formula & space group & system & theory & remark & result \\
\hline
Na$_{2}$ZnS$_{2}$ & Ibam, orthorhombic & - & r2SCAN meta-GGA & - & strongest infrared line 211 cm-1; strongest infrared line's intensity 371 km/mol; total infrared intensity 1243 km/mol; highest polar longitudinal frequency 333 cm-1 \\
BaCaSi & Pnma, orthorhombic & holes & r2SCAN + SOC & The undoped crystal's own electrons and holes change the coefficient by 10 μV/K or more up to 10¹⁹ per cm³ at 600 K and up to 10²⁰ at 900 K, and the second set's often at heavier doping and lower temperature too. Those values, of which some even have their sign reversed, hang on the gap, and on giving electrons and holes the same relaxation time. r2SCAN usually makes a gap too narrow. HSE06 gives these bands a gap of 0.68 eV & Seebeck coefficient at 300 K (doping 1e+18 per cm³) 549 μV/K; Seebeck coefficient at 300 K (doping 1e+19 per cm³) 352 μV/K; Seebeck coefficient at 300 K (doping 1e+20 per cm³) 170 μV/K; Seebeck coefficient at 300 K (doping 1e+21 per cm³) 57 μV/K \\
MgHg$_{2}$S$_{3}$ & Imm2, orthorhombic & at 300 K & r2SCAN+rVV10 & - & median speed (heat carriers along the best direction) 2.9 km/s; median lifetime (heat carriers along the best direction) 2.0 ps \\
BaSr$_{3}$Zr$_{4}$O$_{12}$ & Pm, monoclinic & - & r2SCAN meta-GGA & without LO-TO splitting & highest zone-center phonon 791 cm⁻¹ \\